First-principles data

Q: What does LAK on r2SCAN geometries give for an O atom (bonded to 2 In, 1 Ga and 1 Zn; to 1 In, 1 Ga and 1 Zn without the defect; 3.04 Å from the defect) at an O vacancy holding two H (charge 0; as two H on metals; the missing O was bonded to 2 In and 1 Zn; nearest metals In at 2.0 Å, Zn at 2.3 Å, In at 2.4 Å, Ga at 2.8 Å and Ga at 3.4 Å) in amorphous In-Ga-Zn oxide (In:Ga:Zn = 3:2:1) (remark: such values missed their lab check; a learned potential made the glass)?
A: The ¹⁷O QCC (C_Q) is -2.95 MHz.

Q: What does r2SCAN+rVV10 give for the reaction SiH3Cl(g) → SiH3* + Cl* (dissociative adsorption; SiH3 goes to the C atom and Cl to the Si atom) at an atom of a step's edge and the lower terrace's nearest (bare C and bare Si) on 4H-SiC(0001) with bilayer-height steps and H termination away from the reaction site (2.62 nm² supercell)?
A: The Si-C bond length of the newly formed bond in the product is 1.93 Å and the Cl-Si bond length of the newly formed bond in the product is 2.08 Å.

Task: estimate the rev-vdW-DF2 result for the dissociation of adsorbed CHCCHO into adsorbed CHCCO and H on Cu(111) (remark: not checked against measurements).
Answer: ΔE$_{rxn}$ (species adsorbed separately) 0.37 eV

Task: estimate the HSEsol result for a complex of an interstitial hydrogen atom and substitutional magnesium on the aluminum site in wurtzite aluminum nitride in P6$_{3}$mc, No. 186 (lowest formation energy configuration for each q) (remark: not checked against measurements).
Answer: relaxation volume in charge state 0 6.5 Å3, strain derivative of the formation energy in charge state 0 under tensile biaxial strain in the (001) plane -127 meV/%, minimum ∂E$_{form}$/∂ε over orientations, uniaxial tension along [100] with lateral relaxation, charge state 0 -68 meV/% and rate of change of the formation energy with uniaxial-stress tensile strain along [100], q = 0, highest value over orientations -33 meV/%

Task: estimate the LC-ωPBE-D3(BJ)/SMD//B3LYP-D4 result for the SiON wet-etch step in which HF$_{2}$⁻ cleaves the Si-O bond of the model cluster Si(NH$_{2}$)(OH)$_{2}$-OSiH$_{3}$ in water (with 3 extra explicit water molecules and 1 M etchant, via an associative route other than the lowest route identified) (remark: this method missed its lab check).
Answer: Gibbs free energy barrier at 25 °C (largest rise from the reactants or any preceding minimum) 75.8 kJ mol⁻¹

Q: What does DFT-r2SCAN give for B segregated to the Ir(111)/Ru(0001) coherent interface (Γ = 1/0.77 atoms/nm², 1:1 interface supercell, twisted by 0°, Ru lattice strained 0.5% and 0.5%) (remark: not checked against measurements; an idealized interface, with no sites tried inside the Ru)?
A: The solute trapping energy at the most stable trap site relative to an interstitial site in bulk Ir, negative if trapped is -0.23 eV.

Task: estimate the DFT-HSE06 result for a molecule of O$_{2}$ occupying an interstice of the amorphous In$_{2}$O$_{3}$ network (at a void-edge site hosting molecular O$_{2}$ (S = 1) at q = 0, neither O coordinated to a metal) (remark: a learned potential made the glass; not checked against measurements, and a related check on crystals missed; one site in one model).
Answer: effective Hubbard correlation energy U of the defect 0.61 eV

Task: estimate the HISS result for O-vacancy defect in low-density a-InGaZnO$_{4}$ (5.53 g cm⁻³) (N = 168 atoms, sample 2) (remark: a learned potential made the glass; not checked against measurements).
Answer: migration energy for long-range transport measured from the global-minimum site, charge state +2 1.75 eV

Q: What does r2SCAN ΔSCF on r2SCAN+rVV10 geometries give for a B atom (in BCl2; bonded to 2 Cl, and to 2 Ru of the surface) of reacted BCl3 (split into BCl2 (on Ru) and Cl (on Al and Ru)) on clean (110)-oriented RuAl surface (areal coverage of 1.00 per square nanometer) (remark: its lab check passed, but had no case like this; other products may be lower)?
A: The B 1s BE (vs. E$_{F}$, one-point calibration to experiment) is 190.58 eV.

Task: estimate the r2SCAN+rVV10 result for a free-standing (111) film of 5 cation layers cut from polar orthorhombic (Pca21) ZrO2 (polar axis c, with 5 H2O taken up on each face per 46 Å² cell) (remark: not checked against measurements; includes the effect of the field from its faces' net charge).
Answer: excess stress per surface in the direction of the 7.17 Å cell edge (positive values tensile) -1.71 N/m, excess stress per surface transverse to the 7.17 Å cell edge (positive values tensile) -0.49 N/m and excess shear stress abs(σ$_{12}$) per slab surface (axis 1 along the 7.17 Å lattice vector) 0.28 N/m

Q: What does optB88-vdW//r2SCAN+rVV10 give for the reaction Mo(cht)(CO)2* + H2 → MoH(cht)(CO)2* + H* (with that H on an atom that held the fragment) on a-Si$_{3}$N$_{4}$ (NH$_{2}$: 4.3 nm⁻², NH: 4.3 nm⁻²) after Mo(cht)(CO)$_{3}$(g) → Mo(cht)(CO)$_{2}$(ads) + CO(g) (surface cell area 1.16 nm²) (remark: not checked against measurements; its edge-sharing tetrahedra may be unusually reactive; one patch of a glass that a learned potential made; other bonds change too; the reference surface relaxed to a lower form; the slab has a lower form)?
A: The reaction energy from the separated reactants to the adsorbed products is 0.54 eV.

Task: estimate the ωB97M-V/SMD//B3LYP-D4 result for the aqueous cleavage of the Si-O bond of SiF2-O in the ring SiF2O(SiH2O)4 (a cluster model of SiO2) by water (helped by H3PO4) (1 M etchant, 3 more waters treated explicitly, associative channel) (remark: this method missed its lab check).
Answer: Gibbs free energy barrier at 25 °C (largest rise from the reactants or any preceding minimum) 60.2 kJ mol⁻¹, base-10 logarithm of the per-bond Eyring rate in s⁻¹ at 25 °C and an etchant concentration of 1 mol L⁻¹ 2.2 and per-bond log_10(k$_{TST}$/L mol⁻¹ s⁻¹) at 25 °C in the dilute limit 2.2

Q: What does scalar-relativistic Hartree-Fock give for the isolated neutral Ru–Tl diatomic system (lowest electronic state found, relative to the separated-atom limit) (remark: not checked against measurements)?
A: The interatomic potential at 0.4 Å is 8042.4 eV, the interatomic potential at 0.45 Å is 5607.8 eV, the interatomic potential at 0.5 Å is 4023.2 eV, the interatomic potential at 0.6 Å is 2225.1 eV, the interatomic potential at 0.7 Å is 1291.1 eV and the interatomic potential at 0.8 Å is 761.9 eV.

Q: What does transition-state theory on rev-vdW-DF2//r2SCAN+rVV10 (no better than guessing on published processes) give for the initial uptake of bis(ethylcyclopentadienyl)ruthenium after the inhibitor 3-hexyne (100 Pa; a full layer wherever it stays) on bare Ru(0001) versus hydroxylated monoclinic ZrO$_{2}$(-111), with 4.5 bridging OH per nm² (precursor pressure at the surface 10 Pa) (remark: this method missed its lab check on sticking probabilities; first steps on ideal surfaces, not a film's selectivity; this approach missed its lab check on selectivity; uptake on Ru(0001) is rough; uptake on ZrO2 is rough)?
A: The log10 of the uptake rate ratio of Ru(0001) to ZrO$_{2}$ at 150 °C is -2.9, the log10 of the uptake rate ratio of Ru(0001) to ZrO$_{2}$ at 250 °C is -2.3 and the log10 of the uptake rate ratio of Ru(0001) to ZrO$_{2}$ at 350 °C is -1.9.

Task: estimate the RPBE//r2SCAN+rVV10 result for the etch step *NbF + *F → NbF2(g) (the Nb is an adatom, and takes F from the terrace) on Nb(110) + 3.3 F nm⁻² (terrace) (1.23 nm² supercell) (remark: not checked against measurements; the open-shell product is less sure).
Answer: reaction energy to the separated products 2.96 eV, reaction energy of the product desorption step 2.50 eV and desorption energy of the gaseous product relative to its most stable adsorbed state found 3.39 eV

Q: What does DD-r2SCAN give for a complex of an interstitial hydrogen atom and substitutional fluorine on the oxygen site in monoclinic hafnium oxide in P2$_{1}$/c, No. 14 (lowest formation energy configuration for each q) (remark: the pair may not be bound; not checked against measurements)?
A: The minimum eigenvalue of the elastic dipole tensor P(q = +2), electron chemical potential at the VBM (positive for a defect that expands the host) is -5.5 eV, the intermediate principal component of the defect elastic dipole in charge state +2, Fermi energy at the valence-band maximum, positive for a defect that expands the host is 1.4 eV and the largest principal value of the elastic dipole tensor in charge state +2 with the Fermi level at the VBM (positive for lattice expansion) is 9.1 eV.